Computed values

According to HSE06, V_{O} in alpha-Al₂O₃ in R-3c (net magnetization 1 μB (q = +1), 0 μB (q = 0)) has a mass-weighted displacement ΔQ between charge states +1 and 0 of 1.91 amu^½ Å and a largest atom displacement on changing charge state, +1/0 of 0.22 Å.

At the HSE06 level, vacant O site near the boundary between non-crystalline ZrO₂ and non-crystalline Al₂O₃ (at a depth of 5.2 Å in amorphous Al₂O₃ from interface 2, 3-fold coordinated by Al) (remark: one site in one model; a lower structure may be missing; this method missed its lab check; includes rebonding) shows a mass-weighted displacement ΔQ between charge states +2 and 0 of 11.9 amu^½ Å.

According to r2SCAN, an In atom (bonded to 4 O and 1 H; to 5 O without the defect; 2.12 Å from the defect) at interstitial H (charge -1; as H on metal; nearest metals Zn at 1.6 Å, In at 2.1 Å, Zn at 2.1 Å, Ga at 3.0 Å and In at 3.2 Å) in low-density amorphous structure of InGaZnO₄ at 4.75 grams per cubic centimetre (remark: not checked against measurements; a learned potential made the glass; usually not the lowest form at this charge; without the cell's charged background, about 0.2 eV higher per unit of positive charge; with the core hole its sign may differ) has an initial-state In 1s core-level binding energy shift relative to the In average in the defect-free film of 0.15 eV and an initial-state ΔBE(In 1s) vs. the same atom without the defect of -0.24 eV.

According to CCSD(T)//ωB97X-D3(BJ), the gas-phase dissociative ionization e⁻ + TiMeF → TiMe + F⁺ + 2 e⁻ (remark: not checked against measurements) has a thermochemical threshold E_th(0 K) of 23.88 eV.